Calculated properties

Calculations on In$_{2}$SeTe (space group Cm) with DFT (LDA) yield a hole effective mass m$_{h}$* harmonically averaged over directions of 0.185 m_0. Calculations on IrLu$_{4}$O$_{12}$Sc$_{2}$ (space group P1) with DFT-PBEsol (remark: doubtful: the gap is so narrow that the bands may be inverted) yield a hole effective mass m$_{h}$* harmonically averaged over directions of 2.583 m_0. Calculations on KNaPb$_{4}$Rb$_{2}$Sb$_{4}$ (space group Cm) with DFT-HSE06 yield a hole effective mass m$_{h}$* harmonically averaged over directions of 0.302 m_0 and an enthalpy of mixing ΔH$_{mix}$ from the P3m1 end members RbKPb$_{2}$Sb$_{2}$ and RbNaPb$_{2}$Sb$_{2}$ of 3.461 meV atom⁻¹. With DFT-r2SCAN, we obtain for CdPb$_{3}$S$_{4}$ (space group Imm2) a hole effective mass m$_{h}$* harmonically averaged over directions of 0.275 m_0. Calculations on a freestanding sheet of molybdenum ditelluride (space group P$\bar{6}$m2) (4 ML) with DFT-HSE06 (remark: doubtful) yield a hole effective mass m$_{h}$* harmonically averaged over directions of 0.553 m_0. With DFT-PBEsol, we obtain for GeSeTe (space group I2$_{1}$2$_{1}$2$_{1}$) (remark: doubtful: the gap is so narrow that the bands may be inverted) a hole effective mass m$_{h}$* harmonically averaged over directions of 0.320 m_0. Calculations on Al$_{3}$Au$_{3}$SSe$_{5}$ (space group Cm) with DFT-r2SCAN (remark: doubtful) yield a hole effective mass m$_{h}$* harmonically averaged over directions of 0.534 m_0. With DFT-r2SCAN, we obtain for Ca2MgTe3 (space group Immm) a hole effective mass m$_{h}$* harmonically averaged over directions of 0.388 m_0 and a median optical transition energy of 5.182 eV. Calculations on Se$_{6}$Sn$_{2}$Te (space group C2/m) with r²SCAN+D3(BJ) yield a hole effective mass m$_{h}$* harmonically averaged over directions of 0.526 m_0. With r²SCAN+D3(BJ), we obtain for a freestanding sheet of Pt$_{3}$Se$_{10}$Zr$_{2}$ (space group C2/m) (1 monolayer) a hole effective mass m$_{h}$* harmonically averaged over directions of 0.832 m_0. Calculations on Al$_{2}$GaInSe$_{2}$Te$_{2}$ (space group Pm) with r²SCAN+D3(BJ) yield a hole effective mass m$_{h}$* harmonically averaged over directions of 0.360 m_0 and an enthalpy of mixing ΔH$_{mix}$ from the R3m end members In$_{3}$GaTe$_{2}$Se$_{2}$ and Al$_{3}$GaTe$_{2}$Se$_{2}$ of -11.12 meV atom⁻¹. With r²SCAN+D3(BJ), we obtain for Ca$_{2}$O$_{3}$Zn (space group Cmc2$_{1}$) (remark: doubtful) a hole effective mass m$_{h}$* harmonically averaged over directions of 2.062 m_0.